Simulation summary

Al4CuIr2Pt [C222, No. 21] by MACE-MPA-0 (machine-learned potential) → minimum optical phonon frequency ω_min at the Γ point (imaginary modes negative) 62.27 cm^-1
Ag2CdSiS4 [I-42m] by PET-OMat-S (machine-learned potential) → minimum optical phonon frequency ω_min at the Γ point (imaginary modes negative) 39.37 cm^-1, average lattice thermal conductivity at 300 K 0.647 W m-1 K-1, κL (⊥ c, 300 K) 0.682 W m-1 K-1, κL along the c axis at 300 K 0.576 W m-1 K-1, direction-averaged lattice contribution to the thermal conductivity at 300 K with every element isotopically pure 0.648 W m-1 K-1